Be10ZnCdO12 (P1), biaxial ε∥ = +3%, (010) plane by MACE-MPA-0 (machine-learned potential) => E_strained − E_unstrained 13.85 meV atom⁻¹, average in-plane stress (σxx + σyy)/2 (tensile > 0) 8.731 GPa
Co2NiCu2 (R3m), biaxially strained by -1.5% in the (0001) plane, cell otherwise fixed by EAM (force field) => E_strained − E_unstrained 6.145 meV atom⁻¹, average in-plane stress (σxx + σyy)/2 (tensile > 0) -5.989 GPa
Cu2Ag5In3 (Pm), +1.5% biaxial strain in the (001) plane by MACE-MPA-0 (machine-learned potential) => E_strained − E_unstrained 1.825 meV atom⁻¹, average in-plane stress (σxx + σyy)/2 (tensile > 0) 1.002 GPa
anatase TiO2 (I41/amd), -1.2% biaxial strain in the (001) plane by PET-OMAD-S (machine-learned potential) => E_strained − E_unstrained 2.867 meV atom⁻¹, average in-plane stress (σxx + σyy)/2 (tensile > 0) -3.356 GPa
Li4AgInSn2 (R-3m), -0.75% axial strain in the [11-20] direction by PET-OMat-S (machine-learned potential) => E_strained − E_unstrained 0.072 meV atom⁻¹, uniaxial tensile stress (negative in compression) -0.136 GPa
HfTaTiVSi8 (Cm), +1% axial strain in the [010] direction by MACE-MPA-0 (machine-learned potential) => E_strained − E_unstrained 0.984 meV atom⁻¹, uniaxial tensile stress (negative in compression) 2.144 GPa
manganese diboride (P6/mmm), applied [11-20]–[0001] shear of +2.25% by MACE-MPA-0 (machine-learned potential) (remark: not the ground state) => E_strained − E_unstrained 2.168 meV atom⁻¹, shear stress 4.313 GPa
ordered Hf0.75Zr0.25O2 (P1), biaxial ε∥ = +0.75%, (001) plane by MACE-MPA-0 (machine-learned potential) => E_strained − E_unstrained 1.842 meV atom⁻¹, average in-plane stress (σxx + σyy)/2 (tensile > 0) 3.386 GPa
CsRbZrF6 (P-3m1), +0.75% axial strain in the [1-100] direction by PBEsol => E_strained − E_unstrained 0.023 meV atom⁻¹, uniaxial tensile stress (negative in compression) 0.228 GPa
K2BaMgP2O8 (P-3m1), -1.5% biaxial strain in the (0001) plane by PET-OMat-S+D3(BJ) (machine-learned potential) => E_strained − E_unstrained 4.215 meV atom⁻¹, average in-plane stress (σxx + σyy)/2 (tensile > 0) -3.490 GPa
ordered Hf0.5Ti0.5O2 (Pmmm), applied [100]–[001] shear of +4.5% by PET-OMat-S (machine-learned potential) => E_strained − E_unstrained 7.441 meV atom⁻¹, shear stress 4.499 GPa
gallium mononitride, biaxial ε∥ = +1.2%, (11-20) plane by PET-OMat-S (machine-learned potential) => E_strained − E_unstrained 3.927 meV atom⁻¹, average in-plane stress (σxx + σyy)/2 (tensile > 0) 4.415 GPa
zinc monoxide (F-43m), biaxial ε∥ = -1%, (111) plane by RPBE => E_strained − E_unstrained 1.932 meV atom⁻¹, average in-plane stress (σxx + σyy)/2 (tensile > 0) -2.238 GPa
perovskite calcium ruthenium trioxide, +0.8% axial strain in the [100] direction by CHGNet 0.3.0 (machine-learned potential) => E_strained − E_unstrained 0.241 meV atom⁻¹, uniaxial tensile stress (negative in compression) 0.873 GPa
BaPb2Sn3O9 (P4/mmm), biaxial ε∥ = +3%, (001) plane by MACE-MPA-0 (machine-learned potential) => E_strained − E_unstrained 19.88 meV atom⁻¹, average in-plane stress (σxx + σyy)/2 (tensile > 0) 7.022 GPa
ordered In0.75Ga0.25Se, 2D form, in-plane uniaxial ε = +4.8%, ⊥ shortest lattice translation by PBE => E_strained − E_unstrained 11.22 meV atom⁻¹, 2D uniaxial stress σ (positive in tension) 2.245 N/m
ordered Ta0.25Nb0.75P (C2), biaxial ε∥ = -3%, (001) plane by PBEsol => E_strained − E_unstrained 44.59 meV atom⁻¹, average in-plane stress (σxx + σyy)/2 (tensile > 0) -16.33 GPa
6H-zinc(II) sulfide (P6_3mc), biaxial ε∥ = -0.8%, (0001) plane by Stillinger-Weber (force field) => E_strained − E_unstrained 0.890 meV atom⁻¹, average in-plane stress (σxx + σyy)/2 (tensile > 0) -0.942 GPa
boron antimonide, 2D form, ε_biax = +1% in plane by SevenNet-0 (machine-learned potential) => E_strained − E_unstrained 4.824 meV atom⁻¹, average in-plane stress σ2D (+ tensile, − compressive) 1.128 N/m
ilmenite sodium metabismuthate, applied [11-20]–[1-100] shear of +5.4% by PET-OMat-S (machine-learned potential) => E_strained − E_unstrained 5.005 meV atom⁻¹, shear stress 1.965 GPa
Ga2AlAs3 (P3m1), +3% biaxial strain in the (0001) plane by GFN1-xTB (tight binding) => E_strained − E_unstrained 14.06 meV atom⁻¹, average in-plane stress (σxx + σyy)/2 (tensile > 0) 3.163 GPa
KCd4P3 (R-3m), biaxial ε∥ = -1.5%, (0001) plane by PBEsol => E_strained − E_unstrained 4.114 meV atom⁻¹, average in-plane stress (σxx + σyy)/2 (tensile > 0) -1.919 GPa
PdNi3Ag2Sn2 (Pm), biaxial ε∥ = +1.5%, (010) plane by SevenNet-0 (machine-learned potential) => E_strained − E_unstrained 2.210 meV atom⁻¹, average in-plane stress (σxx + σyy)/2 (tensile > 0) 1.445 GPa
aurous bromide, 2D form, uniaxially strained in-plane by +6%, normal to a shortest lattice vector, remaining dimensions unchanged by PBEsol => E_strained − E_unstrained 6.141 meV atom⁻¹, 2D uniaxial stress σ (positive in tension) 0.738 N/m